Formula  Space group  System  Functional  Calculated HOMO-LUMO gap [eV]  net magnetic moment of the simulation cell (spin only) [Bohr magnetons]  Highest spin moment of any atom [Bohr magnetons]
K₃NO₃  I4cm  Cl_O (6-fold site), substituted fraction x = 1/12  DFT-HSE06  0.000  1  0.242